Simulation summary

Within r2SCAN, the neutral point defect Vac_Ti in TiV2 intermetallic (Fd-3m) (24-atom cell) is found to have an average nearest-neighbor outward relaxation at the defect site of 0.128 Å and a greatest distance moved by any host atom of 0.170 Å. Within HSE06, the (0 1 0) face of radium sulfide (RaS2) (C2/c) (9.6 Å film) (remark: doubtful: it includes the strain energy of another functional's geometry) is found to have an E_surf of 0.5 J/m². Within LDA, strontium nickel zinc germanide (SrNiZnGe2) (F222) is found to have a volume of 18 Å³ per atom. The (0 0 1) face of IrSbTe (P213) (6.4 Å film) was studied in PBEsol, where its E_surf equals 1.1 J/m². scandium indium nitride (Sc4In3N7) (R3) was studied in HSE06, where its lattice constant a equals 8.523 Å and its unit cell dimension c equals 7.895 Å. Within r2SCAN+SOC, the neutral point defect Li_i in GeSi6C6Sn (Cm) (42-atom cell) is found to have a DOS within ~0.4 eV of EF of 0.102 states/eV per atom. The (11-20) surface of CsInVCl6 (P312) (6.5 Å film) was studied in r2SCAN (remark: not the ground state), where its highest spin magnetic moment among all atomic sites equals 2.489 μ_B. Within r2SCAN, the (010) surface of Mn2ZrWO8 (Cmmm) (3.5 Å film) (remark: not the ground state) is found to have an ionization potential (IP) of 7.4 eV. A two-dimensional crystal of InGa5Se5S (Cm) (1 layer) was studied in HISS (remark: doubtful), where its EA equals 3.4 eV. Nb2Co3Ge (P63/mmc) was studied in HSE06, where its theoretical bandgap energy equals 0.0 eV. Within LDA, the (100) surface of YNiGe3 (Cmmm) (8.1 Å film) (remark: doubtful: it includes the strain energy of another functional's geometry) is found to have an E_surf of 1.4 J/m². Hg2GeSiP4 (I-4) was studied in HSE06, where its bulk elastic modulus equals 79 GPa. Within r2SCAN, a neutral Mn vacancy in V6MnIn (Pm-3) (32-atom cell) is found to have an average nearest-neighbor outward relaxation at the defect site of 0.106 Å and a greatest distance moved by any host atom of 0.129 Å. The (0 1 0) face of rubidium silver tantalum sulfide (Rb2AgTaS4) (Fddd) (16.9 Å film) was studied in HSE06, where its theoretical Eg^dir equals 2.922 eV. Nb5Fe (P4/mmm) was studied in MS0, where its DOS within ~0.4 eV of EF equals 1.004 states/eV per atom, its spin polarization around the Fermi energy equals 8.37 % and its highest spin magnetic moment among all atomic sites equals 1.569 μ_B. The point defect Cd_Zn in SrZnOTe (P21) (1 in 8) was studied in HSE06, where its substitution energy equals 0.5 eV. Within r2SCAN+rVV10, Ta substituting for V in Mg2VNi9 (P4/mmm) (1 in 4) is found to have a cell spin magnetic moment of 9.23 μ_B and a highest spin magnetic moment among all atomic sites of 0.570 μ_B. The point defect Li_Mg in MgLaPd4In2 intermetallic (R-3m) (1 in 4) was studied in r2SCAN, where its lattice constant a equals 4.549 Å, its unit cell dimension c equals 26.01 Å, its average distance from the dopant site to its 8 nearest neighbors equals 2.731 Å and its atomic volume change ΔΩ/Ω0 equals -0.658 %. Within r2SCAN, KIrTeSe (C2/m) is found to have a mass per unit volume of 7.133 g/cm^3, an avg. NN distance rNN of 2.764 Å, a lattice constant a of 14.87 Å, a b-axis length of 4.007 Å, a unit cell dimension c of 6.906 Å and a β (conventional cell) of 97.83 deg. The (1 0 0) face of strontium ruthenium rhodium phosphide (SrRuRhP2) (I-4m2) (5.9 Å film) was studied in r2SCAN, where its E_surf equals 1.5 J/m². LaRu2Si2N (I4/mmm) was studied in PBEsol, where its volume equals 16 Å³ per atom. Within r2SCAN+rVV10, the (001) surface of Nb4CrN5 (I4/m) (4.3 Å film) is found to have an E_surf of 1.6 J/m². The (1 0 1) face of iron cobalt nitride (Fe6Co2N) (I4/mmm) (12.3 Å film) was studied in HSE06, where its DOS within ~0.2 eV of EF equals 0.183 states/eV per atom, its spin polarization around the Fermi energy equals 11.24 % and its highest spin magnetic moment among all atomic sites equals 3.213 μ_B. Within r2SCAN, a (10-10)-oriented film of BaCa3Pd intermetallic (about 14 Å thick (on the ordered crystal's own axes), with La for the outermost Ba) is found to have a vacuum work function of 3.0 eV. Within PBEsol, La2Au3Zn4Ga intermetallic (P-4m2) is found to have a DOS within ~0.4 eV of EF of 0.616 states/eV per atom. RbTlIn2Cl4 (P2/m) was studied in r2SCAN (remark: doubtful), where its mh* (harmonic average over directions) equals 0.451 m_e. The point defect Pd_Pt (site 1 of 3) in Yb3Pt4 intermetallic (R-3) (1 in 16) was studied in r2SCAN, where its DOS within ~0.4 eV of EF equals 6.544 states/eV per atom. Within BLYP, the neutral point defect V_Co (site 1 of 2) in G-phase Ti6Co7Al16 (29-atom cell, from the pure elements) (remark: doubtful: it includes the strain energy of another functional's geometry) is found to have a defect formation enthalpy ΔHf of 1.1 eV. The (0 0 1) face of anticotunnite lithia (8.7 Å film) was studied in PBEsol, where its E_surf equals 0.7 J/m². Ni9Al2Ga (P4/mmm) was studied in r2SCAN, where its volume equals 11 Å³ per atom. The (11-20) face of La2Ni2GeSi (P-6m2) (8.1 Å film) was studied in BEEF-vdW (remark: doubtful: it includes the strain energy of another functional's geometry), where its E_surf equals 1.3 J/m². La3Pt2CuIn3 intermetallic (P-62m) was studied in r2SCAN, where its DOS within ~0.2 eV of EF equals 0.566 states/eV per atom.